First-principles data

r2SCAN+rVV10 run on amorphous AlN, one Ne atom, at one cell's bottleneck, in a ring of 4 Al and 4 N atoms, centred 1.24 Å from the nearest atom of the undisturbed glass, closest contact Ne to Al 1.94 Å (remark: not checked against measurements; a learned potential made the glass; bonds of the glass change) finished: E_a for permeation (highest transition state on the easiest route through the glass vs. the free gas) = 4.07 eV, bottleneck energy of the easiest diffusion path through the glass, relative to the most stable site = 3.68 eV, zero-point energy correction to the permeation barrier = 0.05 eV
ωB97M-V//ωB97X-D3(BJ) run on the gas-phase dissociative electron attachment e⁻ + ZrOCl2 → ZrOCl⁻ + Cl (remark: not checked against measurements; spin-contaminated) finished: 0 K thermochemical limit for the reaction = 3.57 eV
transition-state theory on rev-vdW-DF2//r2SCAN+rVV10 run on clean Cu(111), reaction [C4H8S]H* + RuO4 → [C4H8S]ORuO2(OH)* at a full inhibitor layer of butanethiol (bound by BuSH → C4H9S* + ½ H2; 6.1 per nm²), 1.48 nm² cell, gas at 10 Pa (remark: not checked against measurements; an unconfirmed saddle; the adsorbed precursor is ionized, so this holds only at about one per cell; with estimated vibrations) finished: log10(r_net / s⁻¹) per site at 150 °C, competing reactions neglected = -5.1, log10(r_net / s⁻¹) per site at 250 °C, competing reactions neglected = -4.1, log10(r_net / s⁻¹) per site at 350 °C, competing reactions neglected = -5.0
BEEF-vdW on rescaled rev-vdW-DF2 geometries run on P in place of one Si atom in the top plane of the Si/Ti-terminated C54-TiSi2(131) surface, axes a < b < c (remark: the same calculation in rev-vdW-DF2 missed its lab check on pure metals) finished: ΔE_sub (P from PH3(g) − 3/2 H2(g), Si to Si(s)) = -1.06 eV, ΔE_seg (this site minus the equivalent site at 4.6 Å depth) = -0.50 eV
PBEsol on rescaled r2SCAN geometries run on Ti in P63/mmc, H trapped at a vacancy (remark: not checked against measurements) finished: log10 of the vacancy concentration per host atom required to trap 50% of the H at 100 °C = -3.7, log10 of the vacancy concentration per host atom required to trap 50% of the H at 400 °C = -2.3, log10 of the vacancy concentration per host atom required to trap 50% of the H at 800 °C = -1.7
ωB97M-V/C-PCM//B3LYP-D4 run on the aqueous cleavage of the Ge-N bond of Ge(OH)3-NHGe(OH)3 (a cluster model of the oxidised surface of a nitride of Ge) by water, 3 further explicit waters, in pure water, associative path (remark: this method missed its lab check) finished: ΔG(separated reactants → reactant complex) at 25 °C = 8.0 kJ/mol, ΔG of TS1 for Ge-O bond formation at 25 °C with respect to the separate reactants = 67.5 kJ/mol, Gibbs free energy of the first intermediate (adduct) relative to the separated reactants at 25 °C = 57.2 kJ/mol, G_rel of the 2nd TS (2 H transfers, T = 25 °C, zero at isolated reactants) = 69.2 kJ/mol, second-intermediate free energy referenced to the free reactants (adduct, 25 °C) = 3.9 kJ/mol, G(TS3, Ge-N breaking) − ΣG(isolated reactants) at 25 °C = 14.8 kJ/mol
HSE06 band edges on the r2SCAN+rVV10 line-up run on a shorted capacitor of tetragonal (P4mm) BaTiO3 (001) between Pd(001) electrodes, 17 cation planes thick, ending in BaO, fcc Pd strained to fit the film, abrupt single-domain model (remark: this method missed its lab check) finished: Φ_n (P pointing away from the interface) = 1.63 eV, electron barrier Φ_e at the interface with positive bound polarization charge = 1.33 eV, Schottky barrier for holes Φ_Bp (P away from the contact) = 1.69 eV, Φ_p (P pointing toward the interface) = 2.00 eV
r2SCAN run on NaCl-type ZnO with Sr substituting 4.17% of the cations, stress-free, one quasi-random Zn46Sr2O48 cell (remark: not checked against measurements) finished: lattice parameter a = 4.310 Å
scalar-relativistic r2SCAN run on free pair of neutral yttrium and osmium atoms, lowest electronic state found, classical scattering by the repulsive part of the potential, Y striking Os at rest, by laboratory energy (remark: not checked against measurements) finished: −(1/N)(dE/dx)_n at E = 147 eV = 304 eV Å², −(1/N)(dE/dx)_n at E = 440 eV = 618 eV Å², −(1/N)(dE/dx)_n at E = 1467 eV = 1210 eV Å², −(1/N)(dE/dx)_n at E = 4402 eV = 2020 eV Å²
r2SCAN on r2SCAN+rVV10 geometries run on (0001) face of beta-Si3N4 bearing 6.0 NH2 and 6.0 NH species per square nanometre, surface N atom (bonded to H and Si, and to Si of the adsorbate; donating an H bond to N; level with the adsorbate-free surface's top heavy atom) beside the adsorbed product of the step N-H* + SiH2Cl2 → N-SiH2Cl* + HCl, coverage 0.67 per nm² (remark: the product may have lower forms) finished: Bader charge on N in the ground state = -2.03 e, N Bader charge (core-hole state, incl. hole charge) = -1.60 e
LAK on r2SCAN geometries run on a-InGaZnO4, Zn atom (bonded to 4 O; 4.00 Å from the defect) at interstitial H (charge +1; as a hydroxyl; nearest metals Ga at 2.4 Å, In at 2.5 Å, In at 2.7 Å, In at 2.9 Å and In at 3.0 Å) (remark: such values missed their lab check; a learned potential made the glass) finished: ⁶⁷Zn quadrupolar coupling constant C_Q = -26.7 MHz
ωB97M-V//ωB97X-D3(BJ) run on gaseous Se(vinyl)Cl, name: chloro(vinyl)selenium (remark: not checked against measurements) finished: VIE = 8.64 eV, IP_ad = 8.55 eV, vertical first electron affinity = 0.20 eV, adiabatic electron affinity (EA_a) = 1.64 eV
optB88-vdW//rev-vdW-DF2 run on reaction cymene* → cyclo[C(C(CH3)2)CHCHC(CH3)CHCH]* + H* on Ru(10-11), cymene: p-cymene (remark: not checked against measurements) finished: reaction energy at infinite separation of the adsorbed species = -0.50 eV
PBE0-D3(BJ) run on gaseous TaCl5(NHMe2) finished: shortest Ta-Cl distance, centre to ligand = 2.270 Å, maximum Ta-Cl distance between the central atom and its ligands = 2.341 Å, central-atom-to-ligand Ta-N distance = 2.373 Å, IAO atomic charge at the Ta center = 1.32 e, QTAIM atomic charge q(Ta) at the central atom = 2.67 e
r2SCAN+rVV10 run on wurtzite AlN with La on 16.7% of the cation sites, stress-free, one quasi-random Al40La8N48 cell, lowest unconstrained path found for polarization reversal in 48 formula units (remark: not checked against measurements) finished: energy barrier to polarisation reversal, ΔE_b = 44.1 meV per formula unit
CCSD(T)//ωB97X-D3(BJ) run on gas-phase dissociative ionization e⁻ + TeMe(SMe) → TeMe + SMe⁺ + 2 e⁻ (remark: not checked against measurements) finished: 0 K thermochemical limit for the reaction = 11.33 eV